Crystal  Symmetry  Method  Remark  Paramagnetic Curie–Weiss temperature [K]
CoSeO₃·H₂O  P2₁/c, no. 14  r²SCAN+U+rVV10  -  -41
Ca3Fe2N4  Imm2  r2SCAN meta-GGA  -  -915
Ti₂CrPtN  P4/mmm, no. 123  r2SCAN meta-GGA  With all its spins parallel, the crystal lies 67 meV per spin above this order in r2SCAN, which is far less than in the model. So its spins don't follow the model, and none of these values can be relied on  -518
AgPdIrF₆  P4₂nm, no. 102  r2SCAN meta-GGA  -  -74